HSE06+D3(BJ) gives 1T-TaSe2 [P-3m1] (remark: doubtful: it includes the strain energy of another functional's geometry) a formation enthalpy of -0.88 eV atom⁻¹.
HSE06 gives L21 Rh2MnSi (remark: doubtful: it includes the strain energy of another functional's geometry) a formation enthalpy of -0.92 eV atom⁻¹.
RS-DDH gives CsAsCl6 [F-43m, No. 216] a calculated direct band gap of 4.579 eV.
AM05 predicts that BiAsSe3 [P21/m] (remark: doubtful) has an electron effective mass of 0.13 m0.
optPBE-vdW gives intermetallic MgIrCuZn [Pmmm, No. 47] a formation enthalpy of -0.26 eV atom⁻¹.
r2SCAN predicts that Lu3O (lutetium oxide) [P63/mcm, No. 193] has a DOS within ~0.2 eV of EF of 0.843 states/eV per atom.
rigid-ion Morse (force field) predicts that BaZnO2 (barium zinc oxide) [P3121, No. 152] (-1.6% isotropic strain within the (10-10) plane) has an elastic strain energy of 2.773 meV per atom and an average in-plane stress (tensile positive) of -1.616 GPa.
LDA gives Tl3Cs2I2Br3 [C2/m, No. 12] an electron effective mass of 0.72 m0.